Task: estimate the HSE06 on r2SCAN geometries result for an O atom (bonded to 3 In and 1 Ga; 2.72 Å from the defect) at an O vacancy holding one H (charge -1; as H on metal; the missing O was bonded to 1 In, 1 Ga and 2 Zn; nearest metals Ga at 1.2 Å, Ga at 1.7 Å, Ga at 2.8 Å, Zn at 3.0 Å and In at 3.3 Å) in InGaZnO4 quenched into the amorphous state at 3 K ps⁻¹ (remark: such values missed their lab check; a learned potential made the glass; it may ionize in a larger cell; metals trap two of the electrons, and in HSE06 such forms are almost never as stable as charge +1; the sign means little, as η is near 1).
Answer: quadrupole coupling C_Q of ¹⁷O 2.02 MHz

Task: estimate the HSE06 on r2SCAN geometries result for an O atom (bonded to 2 In and 2 Zn; 3.20 Å from the defect) at an O vacancy (charge +2; the missing O was bonded to 2 Ga and 1 Zn; nearest metals Zn at 2.1 Å, Ga at 2.3 Å, Ga at 2.8 Å, Zn at 3.1 Å and In at 3.1 Å) in amorphous In-Ga-Zn oxide (In:Ga:Zn = 2:1:2) (remark: such values missed their lab check; a learned potential made the glass).
Answer: quadrupole coupling C_Q of ¹⁷O -3.37 MHz

Q: What does DFT (r2SCAN) give for an O atom (bonded to 2 Ga and 2 Zn at 1.90 to 2.12 Å) in amorphous 1:3:6 indium-gallium-zinc oxide (defect-free, quenched sample 4) (remark: such values missed their lab check; a learned potential made the glass; the sign means little, as η is near 1)?
A: The quadrupole coupling C_Q of ¹⁷O is 2.21 MHz and the field-gradient asymmetry η is 0.93.

Task: estimate the DFT (r2SCAN) result for an O atom (bonded to 1 In and 2 Ga; 3.45 Å from the defect) at an O vacancy (charge 0; the missing O was bonded to 1 In, 1 Ga and 1 Zn; nearest metals Ga at 1.4 Å, Zn at 1.6 Å, In at 2.4 Å, Ga at 3.1 Å and In at 3.4 Å) in amorphous In-Ga-Zn oxide (In:Ga:Zn = 1:3:2) (remark: such values missed their lab check; a learned potential made the glass).
Answer: quadrupole coupling C_Q of ¹⁷O -5.02 MHz and field-gradient asymmetry η 0.89

Q: What does DFT (r2SCAN) give for an O atom (bonded to 2 In and 1 Ga; 2.70 Å from the defect) at interstitial H (charge -1; as a hydroxyl; nearest metals In at 2.4 Å, In at 2.7 Å, In at 2.7 Å, In at 2.8 Å and In at 3.0 Å) in non-crystalline In-Ga oxide of metal composition In:Ga = 1:2 (remark: such values missed their lab check; a learned potential made the glass; it may ionize in a larger cell; metals trap two of the electrons, and in HSE06 such forms are almost never as stable as charge +1; includes a lasting rearrangement of the glass)?
A: The quadrupole coupling C_Q of ¹⁷O is 5.11 MHz and the field-gradient asymmetry η is 0.35.

Task: estimate the LAK on r2SCAN geometries result for an O atom (bonded to 2 In and 1 Zn; to 2 In and 2 Zn without the defect; 3.08 Å from the defect) at an O vacancy (charge +2; the missing O was bonded to 2 In and 1 Ga; nearest metals In at 2.2 Å, In at 2.5 Å, Ga at 3.0 Å, Ga at 3.1 Å and In at 3.3 Å) in amorphous 3:1:2 indium-gallium-zinc oxide (remark: such values missed their lab check; a learned potential made the glass; includes a lasting rearrangement of the glass; the sign means little, as η is near 1).
Answer: quadrupole coupling C_Q of ¹⁷O -4.11 MHz

Task: estimate the HSE06 on r2SCAN geometries result for an O atom (bonded to 1 Ga and 2 Zn; 3.97 Å from the defect) at an O vacancy holding one H (charge +1; as H on metal; the missing O was bonded to 1 In and 3 Zn; nearest metals Zn at 1.7 Å, Zn at 1.9 Å, In at 2.2 Å, Zn at 2.5 Å and Ga at 3.6 Å) in amorphous 1:1:4 indium-gallium-zinc oxide (remark: such values missed their lab check; a learned potential made the glass).
Answer: quadrupole coupling C_Q of ¹⁷O 5.52 MHz

Q: What does LAK on r2SCAN geometries give for an O atom (bonded to 4 Zn; 3.09 Å from the defect) at an O vacancy (charge +2; the missing O was bonded to 1 Ga and 3 Zn; nearest metals Zn at 2.1 Å, Zn at 2.2 Å, Zn at 2.3 Å, Ga at 2.4 Å and Zn at 3.5 Å) in non-crystalline Ga-Zn oxide of metal composition Ga:Zn = 1:5 (remark: such values missed their lab check; a learned potential made the glass; includes a lasting rearrangement of the glass)?
A: The quadrupole coupling C_Q of ¹⁷O is 2.55 MHz.

Task: estimate the HSE06 on r2SCAN geometries result for an O atom (bonded to 1 In, 1 Ga and 1 Zn at 1.82 to 2.24 Å) in amorphous In-Ga-Zn oxide (In:Ga:Zn = 2:2:1) (defect-free, quenched sample 1) (remark: such values missed their lab check; a learned potential made the glass).
Answer: quadrupole coupling C_Q of ¹⁷O 6.69 MHz

Q: What does LAK on r2SCAN geometries give for an O atom (bonded to 3 Ga at 1.87 to 2.02 Å) in Ga2O3 in the amorphous state (defect-free, quenched sample 1) (remark: such values missed their lab check; a learned potential made the glass)?
A: The quadrupole coupling C_Q of ¹⁷O is 4.14 MHz.

Q: What does HSE06 on r2SCAN geometries give for an O atom (bonded to 1 Ga and 2 Zn at 1.82 to 1.95 Å) in amorphous In-Ga-Zn oxide (In:Ga:Zn = 5:1:3) (defect-free, quenched sample 1) (remark: such values missed their lab check; a learned potential made the glass)?
A: The quadrupole coupling C_Q of ¹⁷O is 4.64 MHz.

Task: estimate the HSE06 on r2SCAN geometries result for an O atom (bonded to 3 Ga; 2.93 Å from the defect) at an O vacancy (charge +2; the missing O was bonded to 1 Ga and 3 Zn; nearest metals Ga at 2.1 Å, Zn at 2.2 Å, Zn at 2.2 Å, Zn at 2.2 Å and Ga at 3.0 Å) in amorphous Ga-Zn oxide (Ga:Zn = 1:1) (remark: such values missed their lab check; a learned potential made the glass; includes a lasting rearrangement of the glass).
Answer: quadrupole coupling C_Q of ¹⁷O 5.32 MHz

Task: estimate the HSE06 on r2SCAN geometries result for an O atom (bonded to 4 In at 2.14 to 2.28 Å) in amorphous In2O3 (defect-free, quenched sample 1) (remark: such values missed their lab check; a learned potential made the glass).
Answer: quadrupole coupling C_Q of ¹⁷O -1.71 MHz

Task: estimate the LAK on r2SCAN geometries result for an O atom (bonded to 2 In and 1 Ga; 2.59 Å from the defect) at an O vacancy (charge +2; the missing O was bonded to 2 In and 2 Zn; nearest metals Zn at 2.2 Å, Zn at 2.4 Å, In at 2.5 Å, In at 2.7 Å and Ga at 2.9 Å) in amorphous In-Ga-Zn oxide (In:Ga:Zn = 2:1:1) (remark: such values missed their lab check; a learned potential made the glass; includes a lasting rearrangement of the glass).
Answer: quadrupole coupling C_Q of ¹⁷O 4.24 MHz

Q: What does HSE06 on r2SCAN geometries give for an O atom (bonded to 4 In; 3.33 Å from the defect) at an O vacancy (charge +2; the missing O was bonded to 4 In; nearest metals In at 2.2 Å, In at 2.2 Å, In at 2.7 Å, In at 3.4 Å and In at 3.7 Å) in amorphous 4:1:1 indium-gallium-zinc oxide (remark: such values missed their lab check; a learned potential made the glass; includes a lasting rearrangement of the glass)?
A: The quadrupole coupling C_Q of ¹⁷O is -2.41 MHz.

Q: What does r2SCAN with semicore states give for an O atom (bonded to 1 In and 3 Zn at 1.99 to 2.11 Å) in amorphous In-Ga-Zn oxide (In:Ga:Zn = 5:1:6) (defect-free, quenched sample 4) (remark: such values missed their lab check; a learned potential made the glass)?
A: The quadrupole coupling C_Q of ¹⁷O is -2.45 MHz.